First-principles data

Q: What does r²SCAN give for Ti$_2$Mo$_3$(11-20) (space group R-3m, rhombohedral) (6.6 Å thick layer)?
A: The surface energy is 2.57 J/m2.

Task: estimate the PBEsol result for Sc$_3$RhAl$_3$Sn$_2$ (space group P-62m, hexagonal).
Answer: volume 19.0 Å³/atom

Q: What does HSE06 give for AuCu$_2$Sn$_3$(11-20) (space group R-3, rhombohedral) (7.3 Å thick layer)?
A: The calculated band gap is 0.00 eV.

Q: What does HSE06 give for YBiO4 (space group C2/c)?
A: The calculated band gap is 2.48 eV.

Q: What does WC give for the (110) surface of HfAuCuIn (space group F-43m) (9.2 Å film)?
A: The calculated band gap is 0.00 eV.

Task: estimate the SOGGA11 result for B substituting for C in Ti3TaC (space group C2/m) (1 in 6) (remark: doubtful: it includes the strain energy of another functional's geometry).
Answer: substitution energy 1.51 eV

Q: What does PET-OMat-S (machine-learned potential) give for a neutral Cu vacancy (site 1 of 2) in Ti5Cu3 (space group P4/mmm) (32-atom cell, Cu-rich)?
A: The formation energy is 1.43 eV.

Task: estimate the r2SCAN+rVV10 result for Si substituting for Ti in TiCr2 (space group Fd-3m) (1 in 8).
Answer: substitution energy 0.12 eV